Simulation summary

[r2SCAN] a-GaZnO (Ga:Zn = 2:1), O atom (bonded to 1 Ga and 2 Zn; 3.27 Å from the defect) at an O vacancy holding one H (charge +1; as H on metal; the missing O was bonded to 3 Ga; nearest metals Ga at 1.8 Å, Ga at 2.0 Å, Ga at 2.3 Å, Ga at 3.3 Å and Zn at 3.4 Å) (remark: such values missed their lab check; a learned potential made the glass): oxygen-17 quadrupolar coupling C_Q = -3.97 MHz, electric field gradient asymmetry parameter = 0.77
[ωB97M-V//r2SCAN+rVV10] EtOH adsorbed on amorphous Si2N2O with 1.7 NH2, 3.4 OH and 3.4 NH per nm², molecularly adsorbed at 0.85 per nm² (remark: not checked against measurements; one small patch, and a learned potential made the glass; the surface is metastable, as it has a lower form): electronic adsorption energy ΔE_ads, exothermic negative = -0.90 eV
[LDA] Pb-doped, O-deficient anatase TiO2 (1 Pb_Ti + 1 V_O in 8 f.u.), lowest-energy configuration found, relaxed at zero stress, space group Cm, ideal anatase axes a ≤ b, single domain, clamped, 0 K (remark: the same calculation in r2SCAN+rVV10 missed its lab check; the anatase cell is partly reconstructed): mean static relative permittivity = 28.5, static dielectric constant ε0 in the a direction = 33.6, static relative permittivity along the b axis = 28.4, zero-frequency relative permittivity for E ∥ c = 23.6
[PBE0-D3(BJ)//ωB97X-D3(BJ)] ion-pair production in the gas phase (e + TaF5(NH3) → TaF4(NH3)⁺ + F⁻ + e) (remark: not checked against measurements): thermochemical threshold at 0 K = 9.37 eV
[HSE06+rVV10 on r2SCAN+rVV10 geometries] Bi adatom on a free-standing GaSe monolayer containing a single top-layer Se vacancy (remark: not checked against measurements; may not be converged): out-of-plane diffusion barrier across the sheet from the top side, from the landing site = 3.77 eV, Ea for penetration of the sheet from below, from the landing site = 1.01 eV
[r2SCAN] vacancy-compensated Lu-doped Pca2₁ Hf0.5Zr0.5O2, Lu on 6.25% of cation sites and vacancies on 1.56% of O sites, zero stress, single Hf15Zr15Lu2O63 SQS cell, homogeneous polarization switching with polar and spacer layers interchanged (remark: not checked against measurements): ferroelectric switching barrier = 50.0 meV per formula unit, energy of the switched state relative to the initial state, with the dopant sites unchanged = 13.6 meV per formula unit, half the switched polarization along c = 47.4 μC cm⁻²
[ωB97M-V//ωB97X-D3(BJ)] the gas-phase dissociative electron attachment e⁻ + Al(NEt2) → Al + NEt2⁻ (remark: not checked against measurements): thermochemical threshold at 0 K = 3.08 eV
[HSE06-D3(BJ)//r2SCAN+rVV10] amorphous SiO2 with 4.1 OH per nm², reaction OH* + EtOH → OEt* + H2O (EtOH = ethanol), 1.45 nm² cell (remark: r2SCAN+rVV10 missed its lab check on barriers; a higher saddle may lie on the way; one patch of a glass that a learned potential made; the saddle covers only part of the step; the slab has a lower form): barrier height measured from the adsorbed state = 1.50 eV, transition-state energy referenced to the reactants at infinite separation = 0.49 eV